[r2SCAN] W2CrBa4O12 (R-3m, No. 166): magnetic moment per atom = 0.10 Bohr magnetons per atom
[LDA] Co3Mn5N2 (Pmm2, No. 25), shear strain of +1.2% between the [010] and [100] directions (remark: doubtful): magnetic moment per atom = 0.75 Bohr magnetons per atom
[PBE+U] Cs4Fe3CoF12 (R-3m): magnetic moment per atom = 0.45 Bohr magnetons per atom
[LDA] MnCd2SeTe2 (Imm2, No. 44): magnetic moment per atom = 0.83 Bohr magnetons per atom
[PBEsol] CuNi2Co (R3m, No. 160), -2.4% strain applied along the [11-20] axis: magnetic moment per atom = 0.69 Bohr magnetons per atom
[RPBE] FeCo (Pm-3m, No. 221), +2% strain applied along the [111] axis: magnetic moment per atom = 2.28 Bohr magnetons per atom; vs observed: unstrained FeCo (Pm-3m): saturation moment per atom = 2.42 μB (ordered alloy)
[PBE] Fe2CoO4 (Fd-3m, No. 227), under 20 GPa pressure: magnetic moment per atom = 0.71 Bohr magnetons per atom; vs observed: Fe2CoO4 (inverse spinel, Fd-3m) at ambient pressure: saturation moment per atom = 0.529 μB (extrapolated to 0 K)
[PBE] GaCo3Fe2 (P4/mmm, No. 123): magnetic moment per atom = 1.59 Bohr magnetons per atom